## In-Ga-Zn oxide (amorphous, 5:1:3 metal atomic ratio), metal atom (of those within 4 Å) whose 1s level changes most at interstitial H (charge +1)
HSE06 ΔSCF on r2SCAN geometries results
remark: not checked against measurements; a learned potential made the glass; without the cell's charged background, about 0.2 eV higher per unit of positive charge; some sites aren't minima in HSE06; some sites include a lasting rearrangement of the glass
minimum Zn 2p core-level shift (CLS) across 8 Zn sites, referenced to the mean Zn binding energy in the defect-free film: -0.20 eV
Zn 2p core-level binding energy shift relative to the Zn average in the defect-free film (maximum over 8 sites where the atom is Zn): 0.28 eV

## hydroxylated wurtzite ZnO(0001), with 5.6 bridging OH per nm², O atom (bonded to H and C, and to Zn of the surface; donating an H bond to O) of intact adsorbed HCOOH, coverage 0.92 per nm²
PBEsol ΔSCF on r2SCAN+rVV10 geometries results
remark: not checked against measurements; the slab has an unscreened polarization field; at best metastable, as a reacted form is lower; a bond of the surface opens
ΔBE(O 1s) vs. O bonded to H and C in HCOOH(g): -4.91 eV

## amorphous In-Ga-Zn oxide (In:Ga:Zn = 1:3:6), O atom (bonded to 3 Zn; 3.58 Å from the defect) at interstitial H (charge +1; as a hydroxyl; nearest metals Zn at 2.3 Å, Zn at 2.4 Å, Zn at 2.5 Å, Ga at 2.8 Å and Zn at 2.8 Å)
DFT (r2SCAN) results
remark: such values missed their lab check; a learned potential made the glass
¹⁷O quadrupole coupling constant (C_Q): 4.39 MHz
EFG tensor asymmetry: 0.30

## V_O–F complex near the SiO2/polar Al0.25Ga0.75N interface, Al0.25Ga0.75N(0001) metal face/a-SiO2 interface 1, 1.0 Å into the SiO2
DFT (r2SCAN) results
remark: one site in one model; includes a wider rearrangement of the stack; not checked against measurements
energy gain upon attaching an isolated fluorine atom with the electron chemical potential at the VBM of Al0.25Ga0.75N: 5.36 eV
F binding energy Eb (free-atom reference, positive if bound, EF at Al0.25Ga0.75N midgap): 6.81 eV